## BaNa2HfSe4 [I-42m]
DFT (PBEsol) results
CBM effective mass: 2.23 m0

## C26H16Te2 [P2/c]
r²SCAN+D3(BJ) results
CBM effective mass: 6.74 m0

## Bi7O5F11 [C2]
DFT (PBEsol) results
remark: doubtful
CBM effective mass: 0.97 m0

## GaB2N2As [Fmm2]
rev-vdW-DF2 results
CBM effective mass: 0.35 m0